Simulation summary

Calculations on ScMgPt6 [P4/mmm] with r2SCAN meta-GGA yield a modulus of the magnesium nuclear quadrupole coupling e²Qq/h of 0.305 MHz and a highest nuclear quadrupole resonance frequency of magnesium of 0.091 MHz. With r2SCAN meta-GGA, we obtain for Al4GaAg5Ba2 [Amm2] a modulus of the aluminum nuclear quadrupole coupling e²Qq/h of 4.04 MHz and a highest nuclear quadrupole resonance frequency of aluminum of 1.11 MHz. Calculations on MgBaS2 [Cmcm] with r2SCAN+rVV10 yield a modulus of the magnesium nuclear quadrupole coupling e²Qq/h of 3.43 MHz and a highest nuclear quadrupole resonance frequency of magnesium of 0.995 MHz. Calculations on Mo2Ca2Si2C [C2/m] with r2SCAN meta-GGA yield a modulus of the molybdenum nuclear quadrupole coupling e²Qq/h of 3.67 MHz, a highest nuclear quadrupole resonance frequency of molybdenum of 1.08 MHz, a principal EFG component V_zz at the Si site of 2.64 ×10²¹ V/m², an asymmetry parameter η of the Si EFG tensor of 0.46, a principal EFG component V_zz at the C site of -3.23 ×10²¹ V/m² and an asymmetry parameter η of the C EFG tensor of 0.44.